DFT results

Compound & Symmetry & System & Theory & Remark & Result \\
\hline
BaCoBi2 & Cmcm & spins ferromagnetic & N12 & - & mean density of states in a window of roughly ±0.4 eV centred on EF 0.833 states/eV per atom; spin polarisation near the Fermi level -22.19 %; largest local spin magnetic moment μ_spin 0.540 Bohr magnetons \\
GdRbSSe & P2/m & - & LDA+U+SOC & doubtful & me* 0.47 m0 \\
Cd₄GeTe₅ & R-3m & - & SevenNet-l3i5 (machine-learned potential) & without LO-TO splitting & maximum zone-center phonon frequency (no LO-TO splitting) 129 cm⁻¹ \\
Se₂Sr & C2/c & - & r2SCAN-L & - & V/N 29 Å³/atom \\
C9H5N & P-1 & +3% biaxial strain in the (010) plane, other dimensions held & r2SCAN+rVV10 & - & mh* (harmonic average over directions) 3.368 m0; strain energy 2.766 meV per atom; direction-averaged in-plane stress σip (positive for tension) 1.127 GPa \\
AgPd₈ & I4/mmm & under biaxial strain of +2.4% in the (001) plane & GGA-PBEsol & - & mean density of states in a window of roughly ±0.2 eV centred on EF 1.829 states/eV per atom; strain energy 6.741 meV per atom; direction-averaged in-plane stress σip (positive for tension) 2.643 GPa \\
AlAuSe₄Si & I-4 & - & r²SCAN & - & incompressibility 43 GPa \\
C14H14Cl2N2O4Pt & C2/c & at 1.5 GPa & rVV10 & - & calculated Eg 2.0 eV \\
Fe₆SnTl & P4/mmm & AFM stacking of FM (100) layers & GGA-PBEsol & - & D_calc 10.37 g/cm^3; average nearest-neighbour interatomic distance 2.524 Å \\
Sc4ZrCd5 & P4/mmm & on the lattice of Sc4ZrZn5 & rev-vdW-DF2 & - & calculated Eg 0.0 eV \\
IrMoScTa & F-43m & - & r²SCAN & - & mean density of states in a window of roughly ±0.2 eV centred on EF 0.973 states/eV per atom; average vF 3.317 10⁵ m/s; G_VRH 90.49 GPa; isotropic Young's modulus in the Voigt–Reuss–Hill (VRH) scheme 237.2 GPa; C11 359.8 GPa; C12 133.8 GPa \\
CoGa₃Ti₄ & P4/mmm & - & PET-OMat-S (machine-learned potential) & - & incompressibility 120 GPa \\